Computed values

orthorhombic VRuFePt in #47 / MACE-MPA-0 (machine-learned potential) / lowest optical phonon frequency at Γ (imaginary shown as negative) 89.90 cm⁻¹
rhombohedral FeCo5Pd in #160 / EAM (force field) / lowest optical phonon frequency at Γ (imaginary shown as negative) 49.41 cm⁻¹
orthorhombic In3AlAs2Sb2 in #38 / PET-OMat-S (machine-learned potential) / lowest optical phonon frequency at Γ (imaginary shown as negative) 35.23 cm⁻¹
monoclinic Ir4In3Sn3 in #10 / PET-MAD-S 1.6 (machine-learned potential) / lowest optical phonon frequency at Γ (imaginary shown as negative) 64.49 cm⁻¹
orthorhombic In2TiN3 in #65 / MACE-MPA-0 (machine-learned potential) / lowest optical phonon frequency at Γ (imaginary shown as negative) -105.8 cm⁻¹
orthorhombic AuS2Cl in #20 / rev-vdW-DF2 / lowest optical phonon frequency at Γ (imaginary shown as negative) 45.12 cm⁻¹
beta-InSe, at 2 GPa / r²SCAN+D3(BJ) / lowest optical phonon frequency at Γ (imaginary shown as negative) 23.48 cm⁻¹
orthorhombic Cu2NiSn3 in #65 / DFT (PBEsol) / lowest optical phonon frequency at Γ (imaginary shown as negative) 49.47 cm⁻¹
orthorhombic BaCaZnS3 in #63 / PET-MAD-S 1.6 (machine-learned potential) / lowest optical phonon frequency at Γ (imaginary shown as negative) 50.35 cm⁻¹
orthorhombic BaAgNaSe2 in #67 / DFT (PBEsol) / lowest optical phonon frequency at Γ (imaginary shown as negative) -103.2 cm⁻¹
triclinic C22H12Se4 in #2 / rVV10 / lowest optical phonon frequency at Γ (imaginary shown as negative) 18.35 cm⁻¹
hexagonal Ni2B3 in #194 / MACE-MPA-0 (machine-learned potential) (remark: doubtful: it relaxed to a cell whose proportions differ from the given one's by over 8%) / lowest optical phonon frequency at Γ (imaginary shown as negative) 116.0 cm⁻¹